DFT results

A missing S atom in Bi2O2S (space group I4/mmm) (in the growth that favours it most) was studied in r²SCAN with HSE06 band edges (remark: further charges may be stable; By its imaginary polar vibration the perfect crystal would distort at 0 K, and these numbers are for the undistorted form), where its formation energy for E_F in the middle of the band gap equals -0.49 eV. Zn on Ga's site next to a vacancy of As in zinc-blende GaAs (space group F-43m) was studied in r²SCAN, where its metastable ε(2+/+) − E_v equals 0.23 eV, its metastable ε(+/0) − E_v equals -0.09 eV and its metastable ε(0/-) − E_v equals 0.86 eV. Within r²SCAN with HSE06 band edges, a K atom occupying a Ba lattice site in BaGa(BO3)F2 (space group P63/m) (in the growth that favours it most) (remark: further charges may be stable) is found to have a formation energy for E_F in the middle of the band gap of -0.13 eV. Within r²SCAN, the (101) face of TbRu2Ge2 (space group I4/mmm) (Ge termination above Ru) is found to have an out-of-plane displacement of outer germanium atoms (positive away from the slab centre) of 0.03 Å.